formula  symmetry  case  experiment  method  remark  result
trigonal Ga₂NP  P3m1  neutral gallium antisite on the phosphorus site (Ga_P), relative to the pure elements, supercell of 36 atoms  -  PBEsol  -  formation energy 1.78 eV
orthorhombic ordered Hf₀.₅Zr₀.₅H₂  Imma  titanium-for-zirconium substitution (Ti_Zr) (site 2 of 2), substitution level 1/4  -  PBEsol  -  substitutional energy 0.38 eV
Pb8SSe3Te4  C2/m  -  -  PBEsol  -  formation energy from the elements -0.45 eV per atom
rhombohedral ordered Mg₀.₂Zn₀.₈S  R3m  -  -  PBE+D4  -  CBM effective mass 0.18 m0
trigonal MoTiS₃Se  P3m1  neutral hydrogen interstitial (Hᵢ), relative to the pure elements, supercell of 24 atoms  -  LDA  -  formation energy -0.38 eV
alpha-Bi₂Te₃  -  2D sheet, 1-layer-thick film  bulk Bi2Te3 (R-3m): smallest direct gap = 0.18 eV  r2SCAN  -  calculated minimum vertical band gap 1.478 eV
Mn3Sn  P63/mmc  -  -  PBEsol  -  volume 13.2 Å^3/atom
hexagonal Y₂MgC₂  P6̄m2  (112̄0) surface, 3.7 Å thick layer  -  PBEsol  -  workfunction 3.07 eV
trigonal Pd₃P₂S₈  P3̄m1  indium-for-palladium substitution (In_Pd), dopant: In, 11.1%  -  PBE+D3(BJ)  -  unit cell dimension a 6.775 Å; cell length c 7.317 Å; average bond length at the dopant site (4 nearest neighbors) 2.764 Å; lattice volume change on a per-atom basis 0.927 %
monoclinic Zn₅CdSe₅Te  Cm  neutral native selenium interstitial (Seᵢ), relative to the pure elements, supercell of 36 atoms  -  r2SCAN  -  formation energy 1.90 eV
rhombohedral ordered SnS₁.₇₅Se₀.₂₅  R3m  phosphorus-for-sulfur substitution (P_S) (site 2 of 3), substitution level 1/14  -  LDA  doubtful  net spin magnetisation per cell 0.995 μB; largest on-site spin moment 0.185 μB
tetragonal ordered In₀.₅Al₀.₅Sb  I4̄2d  tellurium-for-antimony substitution (Te_Sb), substitution level 1/16  -  PBEsol  doubtful  substitutional energy -0.01 eV
γ′-AlCu₃  -  (1 0 0) surface, 8.5 Å thick layer  -  PBEsol+D3(BJ)  -  density of states N(E) averaged over approximately EF ± 0.2 eV 0.383 states/eV per atom
AlNi  -  (110)-cut slab, about 8 Å thick, with gallium in place of the outermost aluminum  -  PBEsol  -  average distance from each atom to its closest neighbor 2.435 Å; z_max − z_min of the atomic positions 6.290 Å; separation between a replacement atom and the closest atom in the rest of the thin film 2.487 Å
TiNiGe  Pnma  (100) surface, 9.3 Å film  -  PBEsol  -  calculated Eg 0.00 eV
monoclinic MoWSeTe₃  C2/m  2D sheet, 1-layer-thick film  -  PBEsol  doubtful  EA 3.81 eV